Simulation summary

At the DFT-PBE level, a free-standing 2D crystal of InGa2Al3Te6 (remark: doubtful: the cell and its end members may not have kept one structure) shows an energy of mixing from GaAlTe2 and InAlTe2 as such sheets of -0.097 meV/atom.